Simulation summary

1. amorphous-phase InGaZnO4, In atom (neighbours O at 2.11, 2.17, 2.20, 2.25 and 2.30 Å; H at 1.92 Å; nearest metal Ga at 3.11 Å; 1.92 Å from the defect) at an O vacancy holding one H (charge +1; as H on metal; the missing O was bonded to 3 In and 1 Ga; nearest metals In at 2.2 Å, Ga at 2.3 Å, In at 2.3 Å, In at 2.7 Å and Ga at 3.6 Å): LAK on r²SCAN geometries (remark: such values missed their lab check, which had only other elements; a learned potential made the glass) quadrupole coupling C_Q of ¹¹⁵In 149 MHz, field-gradient asymmetry η 0.50
2. non-crystalline In–Ga–Zn oxide with [In]:[Ga]:[Zn] = 3:1:2, In atom (bonded to 6 O at 1.99 to 2.54 Å), non-defective cell, melt-quench realization 7: r²SCAN (remark: such values missed their lab check, which had only other elements; a learned potential made the glass) quadrupole coupling C_Q of ¹¹⁵In -430 MHz, field-gradient asymmetry η 0.58
3. amorphous In-Ga-Zn oxide (In:Ga:Zn = 2:1:1), In atom (bonded to 5 O; 3.82 Å from the defect) at an O vacancy holding one H (charge +1; as H on metal; the missing O was bonded to 3 In and 1 Zn; nearest metals Zn at 1.9 Å, In at 2.2 Å, In at 2.4 Å, In at 2.6 Å and In at 3.5 Å): r²SCAN (remark: such values missed their lab check, which had only other elements; a learned potential made the glass) quadrupole coupling C_Q of ¹¹⁵In -180 MHz, field-gradient asymmetry η 0.88
4. non-crystalline In–Ga–Zn oxide with [In]:[Ga]:[Zn] = 2:2:1, In atom (bonded to 5 O at 2.04 to 2.33 Å), non-defective cell, melt-quench realization 6: HSE06 on r²SCAN geometries (remark: such values missed their lab check, which had only other elements; a learned potential made the glass) quadrupole coupling C_Q of ¹¹⁵In -247 MHz
5. amorphous In-Ga-Zn oxide (In:Ga:Zn = 4:2:3), In atom (bonded to 6 O; 3.38 Å from the defect) at an O vacancy holding two H (charge +2; as one H on metal and a hydroxyl; the missing O was bonded to 1 In, 1 Ga and 2 Zn; nearest metals Ga at 1.8 Å, Zn at 2.1 Å, In at 2.5 Å, Zn at 2.9 Å and Zn at 3.5 Å): r²SCAN (remark: such values missed their lab check, which had only other elements; a learned potential made the glass) quadrupole coupling C_Q of ¹¹⁵In -136 MHz, field-gradient asymmetry η 0.21
6. non-crystalline In–Ga–Zn oxide with [In]:[Ga]:[Zn] = 2:1:3, In atom (bonded to 6 O; 3.44 Å from the defect) at interstitial H (charge -1; as a hydroxyl; nearest metals Zn at 2.4 Å, Zn at 2.6 Å, In at 2.7 Å, In at 2.7 Å and Zn at 2.8 Å): LAK on r²SCAN geometries (remark: such values missed their lab check, which had only other elements; a learned potential made the glass; it may ionize in a larger cell; metals trap two of the electrons, and in HSE06 such forms are almost never as stable as charge +1; includes a lasting rearrangement of the glass) quadrupole coupling C_Q of ¹¹⁵In 135 MHz
7. amorphous In-Ga oxide (In:Ga = 3:1), In atom (bonded to 6 O at 2.10 to 2.42 Å), defect-free, quenched sample 3: LAK on r²SCAN geometries (remark: such values missed their lab check, which had only other elements; a learned potential made the glass) quadrupole coupling C_Q of ¹¹⁵In 194 MHz
8. non-crystalline In–Ga–Zn oxide with [In]:[Ga]:[Zn] = 10:1:1, In atom (bonded to 5 O at 2.08 to 2.33 Å), non-defective cell, melt-quench realization 1: r²SCAN (remark: such values missed their lab check, which had only other elements; a learned potential made the glass) quadrupole coupling C_Q of ¹¹⁵In 350 MHz, field-gradient asymmetry η 0.35
9. amorphous-phase In2O3, In atom (bonded to 6 O at 2.05 to 2.34 Å), non-defective cell, melt-quench realization 3: r²SCAN with semicore states (remark: such values missed their lab check, which had only other elements; a learned potential made the glass) quadrupole coupling C_Q of ¹¹⁵In 233 MHz
10. amorphous indium-zinc oxide (2:1 In:Zn), In atom (bonded to 6 O at 2.12 to 2.24 Å), non-defective cell, melt-quench realization 1: r²SCAN with semicore states (remark: such values missed their lab check, which had only other elements; a learned potential made the glass) quadrupole coupling C_Q of ¹¹⁵In -116 MHz
11. non-crystalline In–Ga–Zn oxide with [In]:[Ga]:[Zn] = 1:4:1, In atom (bonded to 5 O; 4.00 Å from the defect) at an O vacancy holding one H (charge +1; as H on metal; the missing O was bonded to 3 Ga; nearest metals Ga at 1.8 Å, Ga at 2.0 Å, Ga at 2.1 Å, Ga at 2.8 Å and Ga at 3.4 Å): r²SCAN (remark: such values missed their lab check, which had only other elements; a learned potential made the glass) quadrupole coupling C_Q of ¹¹⁵In -277 MHz, field-gradient asymmetry η 0.71
12. amorphous indium-gallium oxide (2:1 In:Ga), In atom (neighbours O at 2.06, 2.10, 2.12 and 2.15 Å; H at 1.88 Å; nearest metal Ga at 3.18 Å; 1.88 Å from the defect) at interstitial H (charge -1; as H on metal; nearest metals In at 1.9 Å, In at 1.9 Å, In at 2.8 Å, In at 3.0 Å and In at 3.3 Å): HSE06 on r²SCAN geometries (remark: such values missed their lab check, which had only other elements; a learned potential made the glass; usually not the lowest form at this charge; includes a lasting rearrangement of the glass) quadrupole coupling C_Q of ¹¹⁵In 199 MHz, field-gradient asymmetry η 0.59
13. non-crystalline In–Ga–Zn oxide with [In]:[Ga]:[Zn] = 5:1:6, In atom (bonded to 5 O at 2.08 to 2.22 Å), non-defective cell, melt-quench realization 1: r²SCAN (remark: such values missed their lab check, which had only other elements; a learned potential made the glass) quadrupole coupling C_Q of ¹¹⁵In 206 MHz, field-gradient asymmetry η 0.52
14. amorphous In-Ga oxide (In:Ga = 1:1), In atom (bonded to 7 O; 3.22 Å from the defect) at interstitial H (charge -1; as H on metal; nearest metals In at 1.9 Å, In at 2.3 Å, In at 2.7 Å, In at 3.2 Å and Ga at 3.4 Å): LAK on r²SCAN geometries (remark: such values missed their lab check, which had only other elements; a learned potential made the glass; usually not the lowest form at this charge) quadrupole coupling C_Q of ¹¹⁵In -189 MHz
15. amorphous In-Zn oxide (In:Zn = 1:1), In atom (bonded to 5 O; 2.98 Å from the defect) at interstitial H (charge +1; as a hydroxyl; nearest metals Zn at 2.2 Å, Zn at 2.4 Å, Zn at 2.5 Å, In at 2.6 Å and In at 2.7 Å): LAK on r²SCAN geometries (remark: such values missed their lab check, which had only other elements; a learned potential made the glass; includes a lasting rearrangement of the glass) quadrupole coupling C_Q of ¹¹⁵In -353 MHz
16. non-crystalline In–Ga–Zn oxide with [In]:[Ga]:[Zn] = 1:2:1, In atom (bonded to 6 O; 3.54 Å from the defect) at an O vacancy holding two H (charge 0; as two H on metals; the missing O was bonded to 1 Ga and 3 Zn; nearest metals Zn at 1.7 Å, Zn at 1.9 Å, Zn at 1.9 Å, Ga at 2.4 Å and In at 3.5 Å): LAK on r²SCAN geometries (remark: such values missed their lab check, which had only other elements; a learned potential made the glass; includes a lasting rearrangement of the glass) quadrupole coupling C_Q of ¹¹⁵In 108 MHz